tetragonal barium titanium oxide, +0.5% axial strain in the [001] direction
functional: GW (G₀W₀@LDA)
computed direct band gap: 3.971 eV
lab value: unstrained BaTiO3 (tetragonal, P4mm): smallest direct gap = 3.05 eV (single crystal, 298 K, from k^2 extrapolation, optical absorption edge)